Computed values

- Nb9Mo7 [Pm-3m], Zr substituting for Nb (next to 8 Nb), 1 in 18: r2SCAN substitution energy 0.58 eV
- Zr3AlC2 MAX phase [P63/mmc], In replacing Zr (6-fold site), 1 in 18: SevenNet-l3i5 (machine-learned potential) substitution energy 4.91 eV
- S6 Se2 Sn3 Ti1 [C2], Sb replacing Se, 1 in 4: AM05 (remark: doubtful: it includes the strain energy of another functional's geometry) substitution energy 1.21 eV
- Al1 Br1 H6 O4 [C2/c], Te replacing Br, 1 in 4: r²SCAN+D3(BJ) substitution energy 3.18 eV
- Co1 Si1 Ta1 [F-43m], Zr replacing Ta, 1 in 8: HSE06 (remark: doubtful: it includes the strain energy of another functional's geometry) substitution energy 0.58 eV
- Ag2 Au1 Sn1 [P4/mmm], In replacing Ag, 1 in 16: PBEsol (remark: doubtful) substitution energy 0.10 eV
- wurtzite-stannite copper zinc silicon selenide, Ni replacing Cu, 1 in 8: PET-OMat-S+D3(BJ) (machine-learned potential) substitution energy 0.41 eV
- alpha′-Ag3In [Pm-3m], Nb replacing Ag, 1 in 24: HSE06 (remark: doubtful) substitution energy 1.21 eV
- wurtzite-derived Zn2PN3, Pb replacing Zn, 1 in 12: MACE-MPA-0+D3(BJ) (machine-learned potential) substitution energy 3.00 eV
- Al1 O6 Sc2 Y1 [R3], Sn replacing Al, 1 in 4: HSE06 substitution energy 5.39 eV
- Cu2HgSnTe4 [I-42m], Bi substituting for Sn, 1 in 4: PBEsol+D3(BJ) (remark: doubtful: it includes the strain energy of another functional's geometry) substitution energy 0.86 eV
- digallium pentatelluride (Ga2Te5) [I4/m], Ir replacing Ga, 1 in 8: optB86b-vdW (remark: doubtful: it includes the strain energy of another functional's geometry) substitution energy 1.86 eV
- Ra2 Si1 [Fm-3m], Ge replacing Si, 1 in 8: SCAN (remark: doubtful: it includes the strain energy of another functional's geometry) substitution energy -0.51 eV
- xifengite (Fe5Si3), Cu replacing Si, 1 in 12: PBEsol substitution energy 2.42 eV
- Au1 Br6 K1 [P-1], Ba replacing K, 1 in 4: PET-MAD-S 1.6 (machine-learned potential) substitution energy -3.08 eV
- Al4 Ca2 Ir1 Pt3 [C222], Si replacing Al (site 1 of 3), 1 in 12: SOGGA11 (remark: doubtful: it includes the strain energy of another functional's geometry) substitution energy 0.49 eV